[r2SCAN with HSE06 band edges] AgIrS2O8 (C2/m, monoclinic), H interstitial, at the defect's most favorable μ limit (remark: further charges may be stable): defect formation enthalpy with the Fermi energy at midgap = 2.22 eV
[r2SCAN+rVV10 with HSE06 band edges] BiSb3Te6 (R-3m), Te vacancy, site 18h at 0.16 0.84 0.12, in the growth that favours it most (remark: further charges may be stable): energy of formation for net charge +2 with the electron chemical potential at the VBM = 1.17 eV, energy of formation for net charge +1 with the electron chemical potential at the VBM = 1.46 eV, energy of formation for net charge 0 with the electron chemical potential at the VBM = 1.51 eV, energy of formation for net charge -2 with the electron chemical potential at the VBM = 1.77 eV
[r2SCAN meta-GGA] Hf3Ca2O8 (C2/m, monoclinic), (100) slab, top layer Ca, then 4 O: mean in-plane tensile surface stress = -1.4 N/m
[r2SCAN with HSE06 band edges] chalcopyrite In0.5Ga0.5P, C-for-P substitution, at the defect's most favorable μ limit: energy of formation for net charge 0 with the electron chemical potential at the VBM = 2.88 eV, energy of formation for net charge -1 with the electron chemical potential at the VBM = 2.92 eV